Computed values

Compound  Symmetry  Method  Result
CoNi3Ga4  I4/mmm  DFT-r2SCAN  mean Bader atomic volume of cobalt 11.9 Å^3; mean Bader atomic volume of nickel 12.1 Å^3; mean Bader atomic volume of gallium 11.8 Å^3
NiPt  P2/m, No. 10  DFT-r2SCAN  mean Bader atomic volume of nickel 10.2 Å^3; mean Bader atomic volume of platinum 16.2 Å^3
PtTi3S8  R-3m, No. 166  r2SCAN+rVV10  mean Bader atomic volume of platinum 15.5 Å^3; mean Bader atomic volume of titanium 8.6 Å^3; mean Bader atomic volume of sulfur 24.5 Å^3
Pb2Pu2O7  Cm  r2SCAN+U  mean Bader atomic volume of lead 22.3 Å^3; mean Bader atomic volume of plutonium 15.2 Å^3; mean Bader atomic volume of oxygen 15.0 Å^3
Rb3DyHo2O6  C2/m, No. 12  DFT-r2SCAN  mean Bader atomic volume of rubidium 22.7 Å^3; mean Bader atomic volume of dysprosium 13.9 Å^3; mean Bader atomic volume of holmium 13.5 Å^3; mean Bader atomic volume of oxygen 15.6 Å^3
hafnium molybdate  P-31c, No. 163  r2SCAN+rVV10  mean Bader atomic volume of hafnium 10.0 Å^3; mean Bader atomic volume of molybdenum 10.8 Å^3; mean Bader atomic volume of oxygen 16.8 Å^3
Ca3CdCl8  R-3m, No. 166  r2SCAN+rVV10  mean Bader atomic volume of calcium 13.1 Å^3; mean Bader atomic volume of cadmium 16.1 Å^3; mean Bader atomic volume of chlorine 32.6 Å^3
ZnPtF5  C2/c, No. 15  DFT-r2SCAN  mean Bader atomic volume of zinc 9.9 Å^3; mean Bader atomic volume of platinum 15.7 Å^3; mean Bader atomic volume of fluorine 14.5 Å^3
Ba2CaPd4In3  P-4m2, No. 115  DFT-r2SCAN  mean Bader atomic volume of barium 28.0 Å^3; mean Bader atomic volume of calcium 14.9 Å^3; mean Bader atomic volume of palladium 27.8 Å^3; mean Bader atomic volume of indium 24.7 Å^3
MoFe14Al  Cmmm, No. 65  DFT-r2SCAN  mean Bader atomic volume of molybdenum 14.8 Å^3; mean Bader atomic volume of iron 12.2 Å^3; mean Bader atomic volume of aluminum 7.7 Å^3
Rb2Li2CeSe4  C2/m, No. 12  r2SCAN+rVV10  mean Bader atomic volume of rubidium 28.8 Å^3; mean Bader atomic volume of lithium 3.6 Å^3; mean Bader atomic volume of cerium 19.6 Å^3; mean Bader atomic volume of selenium 40.5 Å^3
YPtIn5  P4/mmm, No. 123  DFT-r2SCAN  mean Bader atomic volume of yttrium 16.9 Å^3; mean Bader atomic volume of platinum 25.1 Å^3; mean Bader atomic volume of indium 24.3 Å^3
NaSn2VBr8  P2/m, No. 10  r2SCAN+U+rVV10  mean Bader atomic volume of sodium 9.5 Å^3; mean Bader atomic volume of tin 23.5 Å^3; mean Bader atomic volume of vanadium 10.5 Å^3; mean Bader atomic volume of bromine 37.3 Å^3
Sr4CuRh2O9  C2  r2SCAN+U  mean Bader atomic volume of strontium 16.2 Å^3; mean Bader atomic volume of copper 11.7 Å^3; mean Bader atomic volume of rhodium 10.5 Å^3; mean Bader atomic volume of oxygen 13.2 Å^3
Mn2Co2Ir2GaAl  P-4m2, No. 115  DFT-r2SCAN  mean Bader atomic volume of manganese 9.9 Å^3; mean Bader atomic volume of cobalt 12.5 Å^3; mean Bader atomic volume of iridium 21.8 Å^3; mean Bader atomic volume of gallium 11.2 Å^3; mean Bader atomic volume of aluminum 5.1 Å^3
Cs2CrCl4F2  C2/m, No. 12  r2SCAN+U+rVV10  mean Bader atomic volume of cesium 34.9 Å^3; mean Bader atomic volume of chromium 7.6 Å^3; mean Bader atomic volume of chlorine 29.5 Å^3; mean Bader atomic volume of fluorine 16.1 Å^3
chromic sulfide  P-3, No. 147  DFT-r2SCAN  mean Bader atomic volume of chromium 9.5 Å^3; mean Bader atomic volume of sulfur 22.5 Å^3
Rb3Pb2US6  C2/m, No. 12  r2SCAN+rVV10  mean Bader atomic volume of rubidium 28.0 Å^3; mean Bader atomic volume of lead 25.3 Å^3; mean Bader atomic volume of uranium 18.7 Å^3; mean Bader atomic volume of sulfur 32.2 Å^3
Tl2SnCl2F2  I4/mmm, No. 139  r2SCAN+rVV10  mean Bader atomic volume of thallium 30.1 Å^3; mean Bader atomic volume of tin 18.8 Å^3; mean Bader atomic volume of chlorine 31.5 Å^3; mean Bader atomic volume of fluorine 15.4 Å^3
Sc4Ge3  I-43d  DFT-r2SCAN  mean Bader atomic volume of scandium 12.0 Å^3; mean Bader atomic volume of germanium 30.9 Å^3
YZr2In  Cmcm, No. 63  DFT-r2SCAN  mean Bader atomic volume of yttrium 19.1 Å^3; mean Bader atomic volume of zirconium 22.2 Å^3; mean Bader atomic volume of indium 39.8 Å^3
Fe2Ni9Pd  P4/mmm, No. 123  DFT-r2SCAN  mean Bader atomic volume of iron 10.1 Å^3; mean Bader atomic volume of nickel 11.0 Å^3; mean Bader atomic volume of palladium 14.5 Å^3
Pb2PtO4  Pbam, No. 55  DFT-r2SCAN  mean Bader atomic volume of lead 25.2 Å^3; mean Bader atomic volume of platinum 13.0 Å^3; mean Bader atomic volume of oxygen 13.0 Å^3
Sc2Zn  Cmcm  DFT-r2SCAN  mean Bader atomic volume of scandium 15.2 Å^3; mean Bader atomic volume of zinc 28.0 Å^3
Sr11P10  Immm, No. 71  r2SCAN+rVV10  mean Bader atomic volume of strontium 19.8 Å^3; mean Bader atomic volume of phosphorus 33.6 Å^3
C12H12CdCl2N4  P-1  r2SCAN+rVV10  mean Bader atomic volume of cadmium 17.5 Å^3; mean Bader atomic volume of carbon 9.5 Å^3; mean Bader atomic volume of nitrogen 13.0 Å^3; mean Bader atomic volume of hydrogen 5.7 Å^3; mean Bader atomic volume of chlorine 33.5 Å^3
WPd12  Im-3, No. 204  DFT-r2SCAN  mean Bader atomic volume of tungsten 12.2 Å^3; mean Bader atomic volume of palladium 15.8 Å^3
EuAl2Se2S2  Cccm, No. 66  r2SCAN+rVV10  mean Bader atomic volume of europium 21.3 Å^3; mean Bader atomic volume of aluminum 5.5 Å^3; mean Bader atomic volume of selenium 35.7 Å^3; mean Bader atomic volume of sulfur 32.4 Å^3
K2PdP2  Cmcm, No. 63  r2SCAN+rVV10  mean Bader atomic volume of potassium 22.2 Å^3; mean Bader atomic volume of palladium 21.3 Å^3; mean Bader atomic volume of phosphorus 31.4 Å^3
AuP3  Pmmn, No. 59  DFT-r2SCAN  mean Bader atomic volume of gold 23.7 Å^3; mean Bader atomic volume of phosphorus 18.0 Å^3
Ba2MgAlSi2  Ibam, No. 72  DFT-r2SCAN  mean Bader atomic volume of barium 31.8 Å^3; mean Bader atomic volume of magnesium 7.1 Å^3; mean Bader atomic volume of aluminum 11.2 Å^3; mean Bader atomic volume of silicon 40.2 Å^3
Zr9Re4P  P63/mmc  DFT-r2SCAN  mean Bader atomic volume of zirconium 17.9 Å^3; mean Bader atomic volume of rhenium 23.4 Å^3; mean Bader atomic volume of phosphorus 24.0 Å^3